Within r2SCAN+rVV10, GaLa₃Se₇Zn in No. 173 is found to have a per-atom electron population of the occupied La(5d) states of 1.8, a per-atom electron population of the occupied La(4f) states of 0.2, a La 4f-band center vs. VBM (occupied states) of -1.43 eV, a per-atom electron population of the occupied Zn(3d) states of 10, a Zn 3d-band center vs. VBM (occupied states) of -7.10 eV and a per-atom electron population of the occupied Ga(4s) states of 1.0.

Within r2SCAN, Cd2OS in Pnma is found to have an average Cd Bader charge of 1.10 e, an average O Bader charge of -1.21 e and an average S Bader charge of -0.99 e.

BaIn₂Sn₂ in No. 139 was studied in r2SCAN, where its real part ε_1 of the complex permittivity for 633 nm light equals -1.1 and its ε″(633 nm) equals 24.

Within r2SCAN, L21 Fe₂SiTi is found to have a m_e* of 1.90 m_0.

Within r2SCAN, CuNb₂Ni in No. 123 is found to have an unscreened free-carrier plasma energy ħω_p of 6.68 eV, a smallest principal value of unscreened ħω_p of 5.43 eV, a lowest plasmon frequency of 15.89 eV, a plasmonic FOM (−Re ε/Im ε) at 633 nm of 0.72, a fraction of incident sunlight absorbed by an opaque specimen of 33 % and a luminous transmittance T_lum for a 10 nm thin film of 30 %.

NiPtScZn in No. 119 was studied in r2SCAN (remark: metallic, and in good metals electrons carry most of the heat), where its B/G equals 2.61, its longitudinal sound velocity equals 4.75 km s⁻¹, its transverse sound velocity equals 2.39 km s⁻¹, its average sound speed v_avg equals 2.68 km s⁻¹, its Debye temperature θ_D equals 327 K and its amorphous limit of the lattice thermal conductivity equals 0.89 W/(m·K).

Within r2SCAN, Ir₄PtSc₅ in No. 123 is found to have a rigidity modulus of 72.1 GPa, an E-modulus of 190 GPa, a Poisson's ratio ν of 0.32, a D_calc of 11.7 g cm⁻³, a bulk modulus of 173 GPa and an A^U of 0.32.

NiTi₂Zr in No. 63 was studied in r2SCAN, where its bandwidth of hyperbolic dispersion equals 0.00 eV and its interband ε_2 averaged over 800–2500 nm equals 39.

Within r2SCAN, Au₂CoY₆ in No. 14 is found to have a magnetic moment per atom of 0.00 μB/atom.

Within HSE06, BaBr₅Mn in No. 15 is found to have a largest magnitude of the magnetisation integrated over one Mn-centred atomic sphere of 3.94 Bohr magnetons.

Br₆K₄Sr in No. 167 was studied in r2SCAN+rVV10, where its electron density-of-states effective mass equals 0.38 m_0, its effective density of states in the conduction band at 300 K equals 5.8e+18 cm^-3, its E_CB2 − E_CB1 equals 1.19 eV, its hole eff. mass equals 7.2 m_0, its valence-band density-of-states effective mass equals 15 m_0 and its N_V (300 K) equals 1.4e+21 cm^-3.

CoNiZn₄ in No. 65 was studied in r2SCAN (remark: metallic, and in good metals electrons carry most of the heat), where its B/G equals 1.89, its longitudinal sound velocity equals 4.67 km s⁻¹, its transverse sound velocity equals 2.60 km s⁻¹, its average sound speed v_avg equals 2.89 km s⁻¹, its Debye temperature θ_D equals 353 K and its amorphous limit of the lattice thermal conductivity equals 0.92 W/(m·K).